Within binary-encounter-Bethe (BEB) theory on G0W0 levels//ωB97X-D3(BJ), gaseous Cr(C6H6)(CO)3 (name: (benzene)tricarbonylchromium) (remark: not checked against measurements) is found to have a peak value of the total electron ionisation cross-section Q_ion of 27.6 Å² and an electron kinetic energy at the ionisation cross-section peak (E_peak) of 83 eV.